Q: What does PBEsol give for GaAlAsSb in Pmm2, orthorhombic (at the lattice parameters of GaAlPSb)?
A: The Voigt–Reuss–Hill shear modulus is 34.88 GPa and the VRH Young's modulus is 91.07 GPa.

Q: What does PBE give for CuPd2AuSn2 in P-3m1, trigonal (under 5 GPa)?
A: The volume is 17.0 Å³ per atom.